r2SCAN and r2SCAN+rVV10 gives Tl2Au2P2Se6 (C2/m) a highest polar longitudinal frequency of 468 cm-1.
HSE06+SOC predicts that InAsS (P21/m) has a undoped carriers of each sign (300 K) of 2.9e+19 per cm³, a undoped carriers of each sign (600 K) of 5.5e+19 per cm³ and a undoped carriers of each sign (900 K) of 9.1e+19 per cm³.